When an extra Ni atom in amorphous ZnSnO3 (charge +3, mean over cells' lowest sites) is calculated with r2SCAN (remark: this method missed its lab check; a learned potential made the glass; charge or spin leaves the guest in some cells), the minimum interatomic distance to Ni is 1.90 Å. When interstitial Ni at the Ga core of the perfect 60° dislocation in GaP (F-43m) (Burgers vector 1/2⟨110⟩, line along ⟨110⟩, glide plane (111), core structure: glide set, with a 5/7 ring and a single period, one defect per 15.4 Å of line) is calculated with r2SCAN, the nearest-neighbor distance of Ni in bulk, q = 0 is 2.26 Å, the q_Löwdin(Ni), bulk, defect charge 0 is 0.52 e and the V_rel in bulk (charge state 0) is 6.0 Å³.